Computed values

Rh₈Cr (I4/mmm, no. 139) by r²SCAN → states at the Fermi level per eV per atom of its element (Cr 3d) 0.87, states at the Fermi level per eV per atom of its element (Rh 4d) 1.08